HSE12s run on PbCO2Cl in C2/m, (110) surface, 12.4 Å film finished: computed minimum direct energy gap = 4.775 eV
PBEsol run on zirconium tungsten cobalt silicide ZrWCoSi₂ in I-4m2, neutral vacant Co site, cell size N_atoms = 25 finished: electronic density of states near the Fermi level (within about 0.4 eV) = 0.880 states/eV per atom, spin polarization P close to the Fermi level = -5.95 %, total spin magnetic moment of the cell = 1.998 μ_B, highest spin moment of any atom = 0.373 μ_B
mBEEF run on ruthenium cobalt sulfide RuCo₈S₈ in I4/mmm, Se substitutional on S (4-fold site), sublattice concentration 1/16 (remark: doubtful: it includes the strain energy of another functional's geometry) finished: energy of substitution = 0.62 eV
MGGAC run on ScCr2AlO6 in R3, neutral Li interstitial, 40-atom cell finished: total spin magnetic moment of the cell = 23 μ_B, highest spin moment of any atom = 2.856 μ_B
LDA run on intermetallic Nb₂MnPd in P4/mmm, (110) facet, 8.1 Å thin film (remark: doubtful: it includes the strain energy of another functional's geometry) finished: surface formation energy = 2.42 J m-2
GAM run on Fe4GaAl5 in P4/mmm, In substituting for Ga, 1 in 4 finished: electronic density of states near the Fermi level (within about 0.4 eV) = 1.034 states/eV per atom, spin polarization P close to the Fermi level = -53.51 %, highest spin moment of any atom = 1.970 μ_B
r2SCAN run on Zr₈NO₃ in C2/m, neutral interstitial C atom, 36-atom cell, μi = μi(pure element) finished: E_form = -1.32 eV
r2SCAN run on intermetallic Fe₂NiGa in I4/mmm, (100) facet, 5.2 Å thin film (remark: doubtful: it includes the strain energy of another functional's geometry) finished: surface formation energy = 2.04 J m-2
r2SCAN run on titanium tungsten aluminum carbide Ti₂W₂AlC₃ in P6₃mc, B substitutional on C (site 1 of 3), doped with 4.17% boron finished: electronic density of states near the Fermi level (within about 0.4 eV) = 0.266 states/eV per atom
SG4 run on SrCu₂SiS₄ in I-42m, (100) facet, 9.2 Å thin film (remark: doubtful: it includes the strain energy of another functional's geometry) finished: surface formation energy = 0.43 J m-2
MACE-MPA-0 (machine-learned potential) run on Sc2VFeO6 in P21/c finished: bulk modulus B = 153 GPa
r2SCAN run on Sc₄BiAsSe₂ in P2/m, neutral vacant Sc site (next to 1 As, 2 Bi and 3 Se), cell size N_atoms = 32 finished: electronic density of states near the Fermi level (within about 0.4 eV) = 0.380 states/eV per atom